First-principles data

Pb3Se2Cl2 in C2/m by r²SCAN+rVV10 -> volume 30.5 Å³ per atom
SrMn3O4 in C2/c by r²SCAN+U -> density 4.73 g/cm³, energy above competing phases 32 meV/atom
NiS (331) in Fm-3m by DFT (r2SCAN) -> surface energy 1.06 J/m²
Fr$_2$SbH in I4mm by r²SCAN+rVV10 -> volume 48.8 Å³ per atom